DFT results

pristine GaN (10-10) facet, surface Ga atom (bonded to 3 N, and to O of the adsorbate; level with the adsorbate-free surface's top heavy atom; Ga-N 1.90 to 1.93 Å, Ga-adsorbate O 1.87 Å) beside reacted acetylacetone (enol) (split into C5H7O2 (on Ga) and H (on N)), coverage 1.01 per nm²
functional: HSE06 ΔSCF on r²SCAN+rVV10 geometries
remark: its lab check passed, but had no case like this; other products may be lower
core-level Ga 2p3/2 binding-energy shift (relative to the substrate's own line): 0.73 eV

OH-terminated amorphous InGaZnO4 (6.9 OH nm⁻²), surface Ga atom (bonded to 5 O; 1.4 Å below the adsorbate-free surface's top heavy atom) beside intact adsorbed Si2Cl6, coverage 0.86 per nm²
functional: PBEsol ΔSCF on r²SCAN+rVV10 geometries
remark: its lab check passed, but had no case like this; one small patch, and a learned potential made the glass; the surface is metastable, as it has a lower form; at best metastable, as a reacted form is lower; a bond of the surface opens
core-level Ga 2p3/2 binding-energy shift (relative to the substrate's own line): -0.17 eV

pristine GaAs (110) facet, Ga atom (in C2H6Ga; bonded to 2 C, and to As of the surface) of reacted GaMe3 (split into C2H6Ga (on As) and CH3 (on Ga)), coverage 0.74 per nm²
functional: r²SCAN ΔSCF on r²SCAN+rVV10 geometries
remark: its lab check passed, but had no case like this; other products may be lower
core-level Ga 2p3/2 binding-energy shift (relative to the substrate's own line): 0.58 eV
initial-state part of the Ga 2p3/2 shift (relative to the substrate's own line): -0.09 eV
final-state (screening) part of the Ga 2p3/2 shift (relative to the substrate's own line): 0.67 eV